Calculated properties

With r²SCAN+rVV10 with HSE06 band edges, we obtain for a rhombohedral BaTiF₆(01-12)/rhombohedral InBO₃(10-14) heterostructure a valence offset (film less substrate) of -1.83 eV and a conduction offset (film less substrate) of 0.05 eV.
With r2SCAN meta-GGA, we obtain for the 6H-SiC(0001)/Ti interface an interface energy of -2.19 J/m².